Computed values

Compound, Symmetry, Case, Functional, Remark, Result
diamond-cubic Ge, Fd-3m, "Co_Ge defect, 1 × 10²⁰ cm⁻³ neutral defects, each with 1 unpaired spin", PBEsol (partly with r2SCAN force constants) + T-matrix and Boltzmann transport, "the same calculation in r2SCAN missed its lab check; leaves out scattering by the defect's spin or reorientation; from a small supercell, whose images affect the defect strongly; the host's gap nearly or wholly closes in this functional; sensitive to a small gap between the defect's levels", mean phonon-defect scattering rate τ⁻¹ at a frequency of 0.5 THz 0.18 ns⁻¹; mean phonon-defect scattering rate τ⁻¹ at a frequency of 1 THz 3.9 ns⁻¹; mean phonon-defect scattering rate τ⁻¹ at a frequency of 1.5 THz 60 ns⁻¹; mean phonon-defect scattering rate τ⁻¹ at a frequency of 2 THz 65 ns⁻¹; mean phonon-defect scattering rate τ⁻¹ at a frequency of 3 THz 71 ns⁻¹; mean phonon-defect scattering rate τ⁻¹ at a frequency of 4 THz 7.0 ns⁻¹
GaInZnO4, R3m, "As_Ga defect, ordered cell, neutral defect density 1e20 cm⁻³", PBEsol (partly with r2SCAN force constants) + T-matrix and Boltzmann transport, "the same calculation in r2SCAN missed its lab check; the real, disordered material conducts heat much less well", mean phonon-defect scattering rate τ⁻¹ at a frequency of 0.5 THz 0.078 ns⁻¹; mean phonon-defect scattering rate τ⁻¹ at a frequency of 1 THz 1.6 ns⁻¹; mean phonon-defect scattering rate τ⁻¹ at a frequency of 1.5 THz 16 ns⁻¹
zinc-blende SiC, -, "Pt_i defect, charge +2, defect conc. 1E20 cm-3, w/o free-carrier scattering", PBEsol (partly with r2SCAN force constants) + T-matrix and Boltzmann transport, "the same calculation in r2SCAN missed its lab check on dopants that give free carriers; the defect's scattering is probably a little low; from a small supercell, whose images affect the defect strongly", mean phonon-defect scattering rate τ⁻¹ at a frequency of 2 THz 15 ns⁻¹; mean phonon-defect scattering rate τ⁻¹ at a frequency of 3 THz 670 ns⁻¹; mean phonon-defect scattering rate τ⁻¹ at a frequency of 4 THz 130 ns⁻¹; mean phonon-defect scattering rate τ⁻¹ at a frequency of 6 THz 82 ns⁻¹; mean phonon-defect scattering rate τ⁻¹ at a frequency of 8 THz 170 ns⁻¹; mean phonon-defect scattering rate τ⁻¹ at a frequency of 12 THz 160 ns⁻¹
wurtzite ZnO, P63mc, "Pb_Zn defect, charge state 0, 1×10²⁰ defects per cm³", PBEsol (partly with r2SCAN force constants) + T-matrix and Boltzmann transport, the same calculation in r2SCAN missed its lab check; the longest shear waves are probably too slow, mean phonon-defect scattering rate τ⁻¹ at a frequency of 0.5 THz 0.21 ns⁻¹; mean phonon-defect scattering rate τ⁻¹ at a frequency of 1 THz 14 ns⁻¹
B1 MgO, -, "Na_i defect, charge +1, defect conc. 1E20 cm-3, w/o free-carrier scattering", HSE06 (partly with r2SCAN force constants) + T-matrix and Boltzmann transport, the same calculation in r2SCAN missed its lab check on dopants that give free carriers; the defect's scattering is probably a little low, mean phonon-defect scattering rate τ⁻¹ at a frequency of 2 THz 1300 ns⁻¹; mean phonon-defect scattering rate τ⁻¹ at a frequency of 3 THz 420 ns⁻¹; mean phonon-defect scattering rate τ⁻¹ at a frequency of 4 THz 320 ns⁻¹; mean phonon-defect scattering rate τ⁻¹ at a frequency of 6 THz 320 ns⁻¹; mean phonon-defect scattering rate τ⁻¹ at a frequency of 8 THz 180 ns⁻¹; mean phonon-defect scattering rate τ⁻¹ at a frequency of 12 THz 290 ns⁻¹
alpha-Ga2O3, -, "Ni_Ga defect, defect conc. 1E20/cm3, q = -1, 2 unpaired e⁻, excl. free-carrier scattering", PBEsol (partly with r2SCAN force constants) + T-matrix and Boltzmann transport, the same calculation in r2SCAN missed its lab check on dopants that give free carriers; the defect's scattering is probably a little low; leaves out scattering by the defect's spin or reorientation, mean phonon-defect scattering rate τ⁻¹ at a frequency of 1.5 THz 0.11 ns⁻¹; mean phonon-defect scattering rate τ⁻¹ at a frequency of 2 THz 0.40 ns⁻¹; mean phonon-defect scattering rate τ⁻¹ at a frequency of 3 THz 3.4 ns⁻¹; mean phonon-defect scattering rate τ⁻¹ at a frequency of 4 THz 18 ns⁻¹; mean phonon-defect scattering rate τ⁻¹ at a frequency of 6 THz 20 ns⁻¹; mean phonon-defect scattering rate τ⁻¹ at a frequency of 8 THz 24 ns⁻¹
β-Si3N4, P63/m, "interstitial Au, charge +1, no free-carrier scattering, 1e20 defects/cm³", PBEsol (partly with r2SCAN force constants) + T-matrix and Boltzmann transport, the same calculation in r2SCAN missed its lab check on dopants that give free carriers; the defect's scattering is probably a little low; this method makes the pure crystal's conductivity far too high, mean phonon-defect scattering rate τ⁻¹ at a frequency of 2 THz 21 ns⁻¹; mean phonon-defect scattering rate τ⁻¹ at a frequency of 3 THz 390 ns⁻¹; mean phonon-defect scattering rate τ⁻¹ at a frequency of 4 THz 24 ns⁻¹; mean phonon-defect scattering rate τ⁻¹ at a frequency of 6 THz 30 ns⁻¹; mean phonon-defect scattering rate τ⁻¹ at a frequency of 8 THz 25 ns⁻¹; mean phonon-defect scattering rate τ⁻¹ at a frequency of 12 THz 33 ns⁻¹
diamond (C), -, "La_C defect, 1 × 10²⁰ cm⁻³ neutral defects, each with 1 unpaired spin", PBEsol (partly with r2SCAN force constants) + T-matrix and Boltzmann transport, "the same calculation in r2SCAN missed its lab check; leaves out scattering by the defect's spin or reorientation; rough, as its electronic state depends on the k-points; the force constants are rough; sensitive to a small gap between the defect's levels", mean phonon-defect scattering rate τ⁻¹ at a frequency of 4 THz 630 ns⁻¹; mean phonon-defect scattering rate τ⁻¹ at a frequency of 6 THz 380 ns⁻¹; mean phonon-defect scattering rate τ⁻¹ at a frequency of 8 THz 59 ns⁻¹; mean phonon-defect scattering rate τ⁻¹ at a frequency of 12 THz 82 ns⁻¹; mean phonon-defect scattering rate τ⁻¹ at a frequency of 16 THz 160 ns⁻¹; mean phonon-defect scattering rate τ⁻¹ at a frequency of 24 THz 160 ns⁻¹